Formula; Space group; Case; Theory; Remark; ΔE_sub [eV]
Co2Al5; No. 194; gallium-on-aluminum substitution (next to 10 Al and 3 Co), 1-in-20 replacement; SOGGA; -; 0.14
CsCl-type PdIn; -; aluminum-on-indium substitution, 1-in-16 replacement; vdW-DF2; -; -0.71
molybdenum phosphide (MoP); No. 156; calcium-on-molybdenum substitution, 1-in-18 replacement; DFT-HSE06; doubtful: it includes the strain energy of another functional's geometry; 2.06
AgH3NBr; No. 11; phosphorus-on-nitrogen substitution, 1-in-12 replacement; optB88-vdW; doubtful: it includes the strain energy of another functional's geometry; 1.38
chalcopyrite CdSnAs2; I-42d; Zr substituting for Sn, 1 in 8; N12; doubtful: it includes the strain energy of another functional's geometry; -0.18
Co5Ag3; No. 1; magnesium-on-silver substitution (next to 6 Ag and 6 Co), 1-in-12 replacement; DFT-PBEsol; -; -0.90
pentaniobium trisilicide (Nb5Si3); No. 69; gold-on-silicon substitution (site 2 of 3), 1-in-12 replacement; DFT-PBEsol; doubtful; 2.34
D019 trititanium aluminide; -; strontium-on-titanium substitution, 1-in-18 replacement; rev-vdW-DF2; doubtful: it includes the strain energy of another functional's geometry; 3.28